1. boron monoarsenide (BAs) in F4̄3m, N_As at the As core of the 30° Shockley partial dislocation, Burgers vector 1/6⟨112⟩, line along ⟨110⟩, glide plane (111), core structure: glide set, with its core atoms paired along the line, one defect per 13.5 Å of line: DFT-r2SCAN N nearest-neighbour distance at the dislocation core (q = -2) 1.53 angstrom, Löwdin charge on N at the dislocation core in charge state -2 -0.41 e, distance from the dislocation core center to the most stable site, q = -2 0.9 angstrom, ΔV/V (Voronoi) of its most favorable site in the clean core (q = -2) 12.8 %
2. tantalum metal (Ta) in Im3̄m, N interstitial at a ⟨100⟩ edge dislocation, b = ⟨100⟩, line direction ⟨011⟩, slip plane (011), defect spacing of 9.3 Å along the line: DFT-PBEsol N nearest-neighbour distance in bulk 2.02 angstrom, net charge on the nitrogen atom from Löwdin population analysis, in the bulk -0.58 e
3. carborundum (SiC) in P6₃mc, Si-site N at the Si-core 90° partial (Shockley type, basal plane), 4H polytype, Burgers vector 1/3⟨1-100⟩, line along ⟨11-20⟩, glide plane (0001), core structure: glide set, with the single-period reconstruction, one defect per 12.3 Å of line: DFT-r2SCAN N nearest-neighbour distance at the dislocation core (q = 0) 1.55 angstrom, Löwdin charge on N at the dislocation core in charge state 0 -0.41 e, Hirshfeld magnetic moment of N at the dislocation core in charge state 0 0.10 Bohr magnetons, distance from the dislocation core center to the most stable site, q = 0 3.6 angstrom, ΔV/V (Voronoi) of its most favorable site in the clean core (q = 0) -2.8 %